Task: estimate the r2SCAN + transition-state theory with r2SCAN vibrations result for the Pt vacancy on the Pt-terminated (101) surface of I4/mmm Pt<sub>2</sub>Si (lowest-energy termination, no surface reconstruction) (remark: this method missed its lab check on pure metals' adatoms; this ideal face wouldn't be stable in equilibrium).
Answer: log10 of the single-defect diffusivity in the [010] direction in cm² s⁻¹ at 300 °C -10.1

Task: estimate the r2SCAN + transition-state theory with r2SCAN vibrations result for a missing aluminum atom (v<sub>Al</sub>) in HfAl in Cmcm (remark: this method missed its lab check on diffusion in compounds; a lower path may exist).
Answer: base-10 logarithm of the b-axis defect diffusivity in cm²/s at 300 °C -46.7

Q: What does PBEsol + transition-state theory with r2SCAN vibrations give for the Si vacancy in the terminating Si layer of B20 RhSi(111) (lowest-energy termination, no surface reconstruction) (remark: the same calculation in r2SCAN missed its lab check on pure metals' adatoms; this ideal face wouldn't be stable in equilibrium)?
A: The log10 of the defect diffusivity in cm²/s at 300 °C is -12.3, the log₁₀ δD (surface mass transport, cm³/s, 100 °C, stoichiometric) is -32.3, the log₁₀ δD (surface mass transport, cm³/s, 300 °C, stoichiometric) is -24.7 and the log₁₀ δD (surface mass transport, cm³/s, 400 °C, stoichiometric) is -22.6.

Q: What does r2SCAN + transition-state theory with r2SCAN vibrations give for the Hf vacancy on Si-terminated C49 HfSi2(021) (ideal cut) (remark: this method missed its lab check on pure metals' adatoms; its lowest form is Si vacancy plus Hf vacancy plus Si adatom; a lower path may exist; a lower form of the defect may exist; another, rearranged cut of this plane is lower; this ideal face wouldn't be stable in equilibrium)?
A: The log10 D<sub>defect</sub> (cm²/s) at 300 °C, ⊥ [100] is -30.6, the common logarithm of the surface mass-transport product δD (cm³/s) across [100] in stoichiometric material at 100 °C is -67.9, the common logarithm of the surface mass-transport product δD (cm³/s) across [100] in stoichiometric material at 300 °C is -46.8 and the common logarithm of the surface mass-transport product δD (cm³/s) across [100] in stoichiometric material at 400 °C is -41.0.

Task: estimate the r2SCAN + transition-state theory with r2SCAN vibrations result for the Al adatom on a C15 Al<sub>2</sub>Lu(100) slab terminated by Lu atoms (lowest-energy termination, no surface reconstruction) (remark: this method missed its lab check on pure metals' adatoms; uses lower magnetic states in which it wasn't relaxed; this ideal face wouldn't be stable in equilibrium).
Answer: common logarithm of the diffusion constant of an individual defect in cm² s⁻¹ at 300 °C along the faster of two perpendicular surface axes -9.4

Task: estimate the PBEsol + transition-state theory with r2SCAN vibrations result for palladium–silicon divacancy in palladium monosilicide in Pnma (remark: the same calculation in r2SCAN missed its lab check on diffusion in compounds; a lower path may exist).
Answer: log10 of the defect diffusion coefficient along the a axis in cm²/s at 300 °C -9.3

Task: estimate the r2SCAN + transition-state theory with r2SCAN vibrations result for the Si adatom on Ni/Si-terminated fluorite NiSi2(331) (lowest-energy termination, no surface reconstruction) (remark: this method missed its lab check on pure metals' adatoms; this ideal face wouldn't be stable in equilibrium).
Answer: log10 D<sub>defect</sub> (cm²/s) at 300 °C, ⊥ [-110] -8.5

Task: estimate the RPBE + transition-state theory with r2SCAN vibrations result for interstitial Ti in TiSi2 in Fddd (with a the shortest axis and c the longest) (remark: the same calculation in r2SCAN missed its lab check on diffusion in compounds).
Answer: log10 of the defect diffusion coefficient along the a axis in cm²/s at 300 °C -9.8

Task: estimate the r2SCAN + transition-state theory with r2SCAN vibrations result for a missing silicon atom (v<sub>Si</sub>) in niobium disilicide in P6<sub>2</sub>22 (remark: this method missed its lab check on diffusion in compounds).
Answer: base-10 logarithm of the point-defect diffusivity (cm²/s) at 300 °C for migration within the basal plane -6.8

Task: estimate the r2SCAN + transition-state theory with r2SCAN vibrations result for atomic Ir(ads) on the Ir/Si-terminated (010) plane of MnP-type IrSi (surface reconstruction not considered) (remark: this method missed its lab check on pure metals' adatoms; the perfect crystal would probably distort at 0 K; a lower path may exist; may include the magnetism of the slab's underside; uses lower magnetic states in which it wasn't relaxed; this ideal face wouldn't be stable in equilibrium; the crystal distorts easily, so it may depend on the cell).
Answer: log10 D<sub>defect</sub> (cm²/s) at 300 °C, ⊥ [100] -22.4

Task: estimate the PBEsol + transition-state theory with r2SCAN vibrations result for surface V_Si on ZrSi(111) (CrB prototype, Si/Zr termination) (lowest-energy termination, no surface reconstruction) (remark: the same calculation in r2SCAN missed its lab check on pure metals' adatoms).
Answer: log10 D<sub>defect</sub> (cm²/s) at 300 °C, ⊥ [1-10] -29.8, common logarithm of the surface mass-transport product δD (cm³/s) across [1-10] in stoichiometric material at 100 °C -81.9, common logarithm of the surface mass-transport product δD (cm³/s) across [1-10] in stoichiometric material at 300 °C -56.2 and common logarithm of the surface mass-transport product δD (cm³/s) across [1-10] in stoichiometric material at 400 °C -49.1

Q: What does RPBE + transition-state theory with r2SCAN vibrations give for adsorbed atomic Li on Al/Li-terminated Al<sub>3</sub>Li(111) (L1_2 structure) (surface reconstructed within the as-cleaved cell, lowest-energy structure found) (remark: the same calculation in r2SCAN missed its lab check on pure metals' adatoms; this form of the face wouldn't be stable in equilibrium)?
A: The log10 D<sub>defect</sub> (cm²/s) at 300 °C, ⊥ [10-1] is -4.4, the common logarithm of the surface mass-transport product δD (cm³/s) across [10-1] in stoichiometric material at 100 °C is -16.4, the common logarithm of the surface mass-transport product δD (cm³/s) across [10-1] in stoichiometric material at 300 °C is -14.1 and the common logarithm of the surface mass-transport product δD (cm³/s) across [10-1] in stoichiometric material at 400 °C is -13.5.

Task: estimate the RPBE + transition-state theory with r2SCAN vibrations result for Cu on Al's site paired with one Al vacancy in Cu3Al in Pmmn (with the a axis shorter than b) (remark: the same calculation in r2SCAN missed its lab check on diffusion in compounds; its lowest form is Cu vacancy plus 2 × Cu on Al's site).
Answer: base-10 logarithm of the b-axis defect diffusivity in cm²/s at 300 °C -10.0

Task: estimate the RPBE + transition-state theory with r2SCAN vibrations result for molybdenum–silicon divacancy in pentamolybdenum trisilicide in I4/mcm (remark: the same calculation in r2SCAN missed its lab check on diffusion in compounds; a lower path may exist).
Answer: base-10 logarithm of the point-defect diffusivity (cm²/s) at 300 °C for migration within the basal plane -26.2

Task: estimate the r2SCAN + transition-state theory with r2SCAN vibrations result for the Cu monovacancy on the mixed Al–Cu termination of C2/m CuAl(20-1) (most stable displacive 1×1 reconstruction found, indexed in the β = 125° cell) (remark: this method missed its lab check on pure metals' adatoms; this form of the face wouldn't be stable in equilibrium).
Answer: log10 of the single-defect diffusivity in the [0-10] direction in cm² s⁻¹ at 300 °C -9.2

Q: What does RPBE + transition-state theory with r2SCAN vibrations give for atomic Pd(ads) on the Pd/Si-terminated (0001) plane of Fe<sub>2</sub>P-type Pd<sub>2</sub>Si (lowest-energy termination, no surface reconstruction) (remark: the same calculation in r2SCAN missed its lab check on pure metals' adatoms; the vibrations may not be converged with the k-points; the crystal distorts easily, so it may depend on the cell; may be far off, as the crystal is nearly unstable)?
A: The log10 of the defect diffusivity in cm²/s at 300 °C is -6.8, the log₁₀ δD (surface mass transport, cm³/s, 100 °C, stoichiometric) is -22.7, the log₁₀ δD (surface mass transport, cm³/s, 300 °C, stoichiometric) is -18.5 and the log₁₀ δD (surface mass transport, cm³/s, 400 °C, stoichiometric) is -17.3.

Q: What does r2SCAN + transition-state theory with r2SCAN vibrations give for the Mo vacancy on bcc Mo(110) (ideal cut) (remark: this method missed its lab check on pure metals' adatoms)?
A: The log10 D<sub>defect</sub> (cm²/s) at 300 °C, ⊥ [001] is -13.2, the base-10 logarithm of the surface mass-transport diffusivity δD (cm³/s) perpendicular to [001] at 100 °C is -47.4, the base-10 logarithm of the surface mass-transport diffusivity δD (cm³/s) perpendicular to [001] at 300 °C is -33.7 and the base-10 logarithm of the surface mass-transport diffusivity δD (cm³/s) perpendicular to [001] at 400 °C is -29.9.

Task: estimate the r2SCAN + transition-state theory with r2SCAN vibrations result for a missing aluminum atom (v<sub>Al</sub>) in zirconium trialuminide in Pm-3m (remark: this method missed its lab check on diffusion in compounds).
Answer: log10 of the defect diffusion coefficient in cm²/s at 300 °C -10.8

Q: What does r2SCAN + transition-state theory with r2SCAN vibrations give for the nickel self-interstitial (Ni<sub>i</sub>) in Al<sub>3</sub>Ni in Pnma (remark: this method missed its lab check on diffusion in compounds)?
A: The log10 of the defect diffusion coefficient along the c axis in cm²/s at 300 °C is -13.9.

Q: What does r2SCAN + transition-state theory with r2SCAN vibrations give for a missing lanthanum atom (v<sub>La</sub>) in lanthanum disilicide in I4<sub>1</sub>/amd (remark: this method missed its lab check on diffusion in compounds; a lower path may exist)?
A: The base-10 logarithm of the point-defect diffusivity (cm²/s) at 300 °C for migration within the basal plane is -29.0.

Q: What does r2SCAN + transition-state theory with r2SCAN vibrations give for the aluminum self-interstitial (Al<sub>i</sub>) in PtAl in P2<sub>1</sub>3 (remark: this method missed its lab check on diffusion in compounds; its lowest form is Al on Pt's site plus Pt interstitial)?
A: The log10 of the defect diffusion coefficient in cm²/s at 300 °C is -7.3.

Task: estimate the PBEsol + transition-state theory with r2SCAN vibrations result for the Ti adatom on Si/Ti-terminated FeB-type TiSi(010) (ideal cut) (remark: the same calculation in r2SCAN missed its lab check on pure metals' adatoms; its lowest form is Ti on Si's site plus Si adatom; may not be converged with the cell's size; uses lower magnetic states in which it wasn't relaxed; this ideal face wouldn't be stable in equilibrium).
Answer: log10 of the single-defect diffusivity in the [001] direction in cm² s⁻¹ at 300 °C -16.4, log10(δD_s / cm³ s⁻¹) at 100 °C along [001], stoichiometric crystal -45.2, log10(δD_s / cm³ s⁻¹) at 300 °C along [001], stoichiometric crystal -32.2 and log10(δD_s / cm³ s⁻¹) at 400 °C along [001], stoichiometric crystal -28.6

Task: estimate the PBEsol + transition-state theory with r2SCAN vibrations result for Zr–vacancy pair on the Al sublattice in ZrAl in Cmcm (remark: the same calculation in r2SCAN missed its lab check on diffusion in compounds; a lower path may exist).
Answer: base-10 logarithm of the b-axis defect diffusivity in cm²/s at 300 °C -20.0

Q: What does PBEsol + transition-state theory with r2SCAN vibrations give for Ca–vacancy pair on the Si sublattice in calcium monosilicide in Cmcm (remark: the same calculation in r2SCAN missed its lab check on diffusion in compounds)?
A: The log10 of the defect diffusion coefficient along the c axis in cm²/s at 300 °C is -15.9.